Simulation summary

* BaEu2ZnO5 (space group Pnma): HSEsol (remark: in its own antiferromagnetic order) magnetic moment per atom 0.0 μ_B/atom
* Fe2As (space group P4/nmm): optB88-vdW unit cell dimension a 3.627 angstrom, c-axis lattice parameter 5.824 angstrom; vs observed: a = 3.634, c = 5.985 Å (Cu2Sb type)